{"compound": "cubic C6CoCs2LiN6(110)", "space_group": "Fm-3m, no. 225", "system": "terminated by 2 N, with 2 C beneath", "method": "DFT (r2SCAN)", "filled surface states above valence top [eV]": 0.47, "tensile surface stress averaged over directions [N/m]": 0.1}
{"compound": "tetragonal RbAlF4 (rubidium tetrafluoroaluminate)", "space_group": "P4/mbm, no. 127", "system": "(100) face, F-terminated, with RbAlF2 beneath", "method": "DFT (r2SCAN)", "filled surface states above valence top [eV]": 0.36, "empty surface states below conduction bottom [eV]": 0.61, "tensile surface stress averaged over directions [N/m]": 0.8}
{"compound": "columbite-type NiV2O6", "space_group": "Pbcn", "system": "(010) surface, ending in 2 O over 4 O", "method": "r2SCAN+U", "filled surface states above valence top [eV]": 0.18, "tensile surface stress averaged over directions [N/m]": -0.9}
{"compound": "double perovskite calcium magnesium tungstate(001)", "system": "terminated by a half layer of Ca2O2, with 2 O beneath", "method": "DFT (r2SCAN)", "filled surface states above valence top [eV]": 0.31, "tensile surface stress averaged over directions [N/m]": 0.7}
{"compound": "monoclinic CaF5W(10-2)", "space_group": "C2/c, no. 15", "system": "F-terminated, with CaWF3 beneath", "method": "r2SCAN+U", "filled surface states above valence top [eV]": 0.11, "empty surface states below conduction bottom [eV]": 0.66, "tensile surface stress averaged over directions [N/m]": 0.5}
{"compound": "monoclinic Li2Sn(OH)6 (lithium hexahydroxostannate)", "space_group": "P21/c, no. 14", "system": "(011) face, terminated by a half layer of H, with Li beneath", "method": "DFT (r2SCAN)", "filled surface states above valence top [eV]": 0.18, "tensile surface stress averaged over directions [N/m]": 0.1}
{"compound": "orthorhombic AgBaSSe2Y(011)", "space_group": "Cmcm, no. 63", "system": "Ag-terminated, with Se beneath", "method": "r2SCAN+rVV10", "filled surface states above valence top [eV]": 0.29, "tensile surface stress averaged over directions [N/m]": 0.7}
{"compound": "orthorhombic ordered Sn0.875Ge0.125O2(010)", "space_group": "Immm, no. 71", "system": "terminated by 4 O, with Sn7GeO8 beneath", "method": "DFT (r2SCAN)", "filled surface states above valence top [eV]": 0.41, "tensile surface stress averaged over directions [N/m]": 0.7}
{"compound": "TiVO4", "space_group": "C2/m", "system": "(001) surface, ending in O over O and Ti", "method": "r2SCAN+U", "filled surface states above valence top [eV]": 0.41, "tensile surface stress averaged over directions [N/m]": 4.4}
{"compound": "monoclinic Ga4NbO8(10-1)", "space_group": "C2/m, no. 12", "system": "O-terminated, with Ga, O and Ga beneath", "method": "DFT (r2SCAN)", "filled surface states above valence top [eV]": 0.17, "tensile surface stress averaged over directions [N/m]": 0.1}
{"compound": "triclinic BaCa2O9Si3(010)", "space_group": "P-1, no. 2", "system": "terminated by O (out of SiO), with BaO, Si (out of SiO) and O beneath", "method": "DFT (r2SCAN)", "filled surface states above valence top [eV]": 0.64, "empty surface states below conduction bottom [eV]": 0.99, "tensile surface stress averaged over directions [N/m]": 1.3}
{"compound": "defect-spinel aluminum sulfide(110)", "system": "terminated by a half layer of Al3S6, with Al beneath", "method": "DFT (r2SCAN)", "filled surface states above valence top [eV]": 0.20, "tensile surface stress averaged over directions [N/m]": 0.9}
{"compound": "SrB4O7", "space_group": "Pmn21", "system": "(110) surface, ending in SrO over O", "method": "DFT (r2SCAN)", "filled surface states above valence top [eV]": 0.45, "empty surface states below conduction bottom [eV]": 2.31, "tensile surface stress averaged over directions [N/m]": 0.1}
{"compound": "orthorhombic MgO3V(101)", "space_group": "Cmcm, no. 63", "system": "MgO3V-terminated, with MgO3V beneath", "method": "r2SCAN+U", "filled surface states above valence top [eV]": 0.14, "empty surface states below conduction bottom [eV]": 0.47, "tensile surface stress averaged over directions [N/m]": 1.5}
{"compound": "monoclinic AlC4LiN8Sr2(11-1)", "space_group": "C2/c, no. 15", "system": "terminated by 2 Sr, with N beneath", "method": "DFT (r2SCAN)", "filled surface states above valence top [eV]": 0.24, "empty surface states below conduction bottom [eV]": 0.10, "tensile surface stress averaged over directions [N/m]": -0.9}
{"compound": "monoclinic Ca6SeTe5(010)", "space_group": "C2/m, no. 12", "system": "Ca2Te2-terminated, with Ca2TeSe beneath", "method": "r2SCAN+rVV10", "filled surface states above valence top [eV]": 0.45, "tensile surface stress averaged over directions [N/m]": 0.6}